Computed values

compound  system  theory  mean Gd-C bond length [Å]  shortest intermolecular d(C···H) [Å]  smallest intermolecular H–H separation [Å]  smallest intermolecular C–C separation [Å]  shortest intermolecular d(Gd···C) [Å]
Gd(C5H5)3 in the solid state  molecules joined by long bonds, space group P21/c, 8 formula units per primitive cell, hypothetical packing copied from the Ho analogue  rev-vdW-DF2  2.738  2.45  2.06  3.24  2.89